Calculated properties

A Ga atom (bonded to 4 O at 1.80 to 1.91 Å) (the higher in coupling of 2 such) in amorphous InGaZnO4 generated with a cooling rate of 270 K/ps (defect-free, melt-quenched sample 7) was studied in LAK on r²SCAN geometries (remark: such values missed their lab check; a learned potential made the glass), where its ⁷¹Ga quadrupole coupling constant (C_Q) equals 24.1 MHz.